With RPBE//rev-vdW-DF2, we obtain for CCO* → CO* + C* on Rh(100) an E$_{a}$ from the adsorbed reactant of 0.48 eV.
Calculations on the reaction IrCp(CO)* → Ir(Cp)* + CO* on Ir(100) with optB88-vdW//rev-vdW-DF2 (remark: the same calculation in rev-vdW-DF2 missed its lab check; an adsorbate's ring lies on the surface, and has nearly left its metal; an earlier saddle may be higher) yield an E$_{a}$ from the adsorbed reactant of 0.42 eV.
With rev-vdW-DF2, we obtain for the reaction Ru(CH2CHCHCH2)(PhEt)* → Ru(PhEt)* + CH2CHCHCH2* on Ru(0001) precovered with 7.5 O per nm² (1.59 nm² cell, PhEt: ethylbenzene) (remark: this method missed its lab check on clean surfaces' barriers; an adsorbate's ring lies on the surface, and has nearly left its metal; an adsorbed state may be short-lived; the barrier may be far too high, as the path may not begin at the reactant's lowest pose; DFT didn't follow the whole path; the saddle is mainly another motion than the bond's breaking) an E$_{a}$ from the adsorbed reactant of 2.35 eV.
With rev-vdW-DF2, we obtain for Al(CH$_{3}$)$_{2}$Cl* → Al(CH$_{3}$)$_{2}$* + Cl* on the Al-terminated NiAl(100) surface (remark: this method missed its lab check; it probably has a faster way to split) an E$_{a}$ from the adsorbed reactant of 0.16 eV and an E$_{TS}$ − E(gas-phase reactant) of -1.81 eV.
With optB88-vdW//rev-vdW-DF2, we obtain for the reaction cyclo[C(CH)CCCHCH]* → CHC(C)CHCHC* on Al-terminated Ni2Al3(10-11) (remark: the same calculation in rev-vdW-DF2 missed its lab check; the saddle has no imaginary mode on a rigid slab; the barrier may be too low, as DFT didn't follow the whole path) an E$_{a}$ from the adsorbed reactant of 1.27 eV.
With r²SCAN+rVV10//rev-vdW-DF2, we obtain for H$_{2}$O* → OH* + H* on Cp-precovered Mo(321) (2.4 Cp/nm²) (1.67 nm² cell) (remark: the same calculation in rev-vdW-DF2 missed its lab check on clean surfaces' barriers; the layer has a lower arrangement that the search missed) an E$_{a}$ from the adsorbed reactant of 0.42 eV.
Calculations on the reaction TaH2(NH3)Cp2* → TaH2(NH2)Cp2* + H* on N-terminated ε-TaN(10-11) with optB88-vdW//rev-vdW-DF2 (remark: the same calculation in rev-vdW-DF2 missed its lab check; an adsorbate's ring lies on the surface, and has nearly left its metal; the saddle is mainly another motion than the bond's breaking) yield an E$_{a}$ from the adsorbed reactant of 1.46 eV.
With r²SCAN+rVV10//rev-vdW-DF2, we obtain for the reaction cyclo[C(CH3)(NCH3)N(CH3)SiH2]* → SiH2N(C(CH3)(NCH3))(CH3)* on Ni/Si-terminated NiSi(010) (axes b < a < c) (remark: the same calculation in rev-vdW-DF2 missed its lab check; a bond is so stretched that an adsorbate may be little more than its pieces; the barrier may be far too high, as the path may not begin at the reactant's lowest pose; the path may not begin at the reactant's pose) an E$_{a}$ from the adsorbed reactant of 0.37 eV.
Calculations on the step P(CH$_{3}$)$_{2}$* → PCH$_{3}$* + CH$_{3}$* on the θ phase of CuAl$_{2}$, (101) facet, Al/Cu-terminated with RPBE//rev-vdW-DF2 (remark: the surface itself rearranges) yield an E$_{a}$ from the adsorbed reactant of 1.62 eV.
With r²SCAN+rVV10//rev-vdW-DF2, we obtain for the SiH$_{3}$Cl* → SiH$_{2}$Cl* + H* step on Si-terminated CoSi$_{2}$(111) at a CO precoverage of 3.6 nm⁻² (1.12 nm² cell) (remark: the same calculation in rev-vdW-DF2 missed its lab check on clean surfaces' barriers; DFT didn't follow the whole path) an E$_{a}$ from the adsorbed reactant of 0.78 eV, a reverse activation energy relative to the separately adsorbed products of 1.39 eV and an E$_{TS}$ − E(gas-phase reactant) of 0.40 eV.
With RPBE//rev-vdW-DF2, we obtain for the reaction Si(CH3)3(OC(CH3)(CHC(CH3)(O)))* → acac* + Si(CH3)3* on Co(0001) (acac: acetylacetonate) (remark: the reactant is unbound in this method, so this means little) an E$_{a}$ from the adsorbed reactant of 1.34 eV.
Calculations on splitting of chemisorbed Al(CH$_{3}$) into a aluminum adatom and adsorbed CH$_{3}$ on RuAl(110) with a mixed aluminum/ruthenium termination with optB88-vdW//rev-vdW-DF2 (remark: the same calculation in rev-vdW-DF2 missed its lab check) yield an E$_{a}$ from the adsorbed reactant of 0.94 eV.
Calculations on the reaction CH3C(CH2)CH3* → CH3C(CH2)CH2* + H* on Hf/N-terminated HfN(100) with rev-vdW-DF2 (remark: this method missed its lab check) yield an E$_{a}$ from the adsorbed reactant of 0.83 eV and an E$_{TS}$ − E(gas-phase reactant) of -0.07 eV.
Calculations on the reaction Ni(CH2CHCH2)2* → Ni(CH2CHCH2)* + CH2CHCH2* on Ni-terminated δ-Ni2Si(100) (axes b < a < c) precovered with 2.9 CH2CHCH2 per nm² (1.05 nm² cell) with optB88-vdW//rev-vdW-DF2 (remark: the same calculation in rev-vdW-DF2 missed its lab check on clean surfaces' barriers; the saddle has no imaginary mode on a rigid slab) yield an E$_{a}$ from the adsorbed reactant of 0.92 eV, an E$_{TS}$ − E(gas-phase reactant) of 0.00 eV and a transition-state destabilisation relative to the clean surface, both energies referenced to the gas (positive = less stable) of 2.58 eV.
With optB88-vdW//rev-vdW-DF2, we obtain for the elementary step ScCl$_{3}$* → ScCl$_{2}$* + Cl* on Al$_{3}$Sc(111) (Al/Sc termination, CH$_{3}$CH(CH$_{2}$)CH$_{3}$ precoverage 3.4 nm⁻²) (1.16 nm² cell) (remark: the same calculation in rev-vdW-DF2 missed its lab check on clean surfaces' barriers; the layer rearranges into a higher form than its reference, and a lower one may exist; the saddle has no imaginary mode on a rigid slab) an E$_{a}$ from the adsorbed reactant of 0.48 eV.
With RPBE//rev-vdW-DF2, we obtain for the reaction Mo(CH3C(CH2)(CH3)N)((CH3)3CN)* → Mo((CH3)3CN)* + CH3C(CH2)(CH3)N* on Si-terminated Mo5Si3(110) an E$_{a}$ from the adsorbed reactant of 1.24 eV.